First-principles data

rhombohedral Bi2SnTe4 [No. 166] / vdW-DF-cx / step in the vacuum level across a free layer 0.00 eV
monoclinic AsSe2 [No. 5] / r2SCAN+D4 / step in the vacuum level across a free layer 0.00 eV
Sb2Te2S [R-3m] / optB86b-vdW / step in the vacuum level across a free layer 0.00 eV
orthorhombic GeAsSe [No. 52] / r2SCAN+D4 / step in the vacuum level across a free layer 0.00 eV